Calculated properties

compound & symmetry & system & method & result \\
\hline
V & - & (0001) film, about 11 Å thick, with Nb for the outermost V & HSE06 & theoretical band gap 0.00 eV \\
AlGeO3 (11-20) surface & P-31m & 4.8 Å film & r²SCAN+D3(BJ)-ATM & ionization energy 7.65 eV \\